First-principles data

## Sr₂TiPtO₆ [No. 87], bismuth at the platinum position, 1 in 4
HISS results
calculated largest energy gap near the Fermi level: 1.324 eV
calculated gap between the highest occupied and lowest unoccupied levels: 0.000 eV

## Ca2Al2O5 [Ima2], Co substituting for Ca, 1 in 8
TASK results
total magnetization of the cell: 2.999 μ_B
max. atomic spin moment ms: 2.715 μ_B

## NbGeAs(100) surface [No. 129], 7.1 Å film
HSE06 hybrid DFT results
WF: 4.4 eV

## MgH₄O₂At₂ [No. 12]
HSE06 hybrid DFT results
a: 8.870 Å
unit cell dimension b: 9.474 Å
unit cell dimension c: 4.381 Å

## LaGe [No. 62], gallium at the germanium position, 12.5% Ga
HSE06 hybrid DFT results
D(E) averaged from about 0.4 eV below to about 0.4 eV above EF: 0.630 states/eV per atom

## BaPd₆Sb₄ [No. 187], cadmium at the antimony position (9-fold site), 1 in 12
GGA-PBEsol results
D(E) averaged from about 0.4 eV below to about 0.4 eV above EF: 0.480 states/eV per atom

## In₂AlAs₃(100) surface [No. 5], 18.9 Å film
SOGGA results
valence band maximum below the vacuum level: 5.0 eV

## Mg₂ScSn₃(100) surface [No. 65], 6.7 Å film
HSE06 hybrid DFT results
remark: doubtful: it includes the strain energy of another functional's geometry
γ_surf: 0.7 J/m^2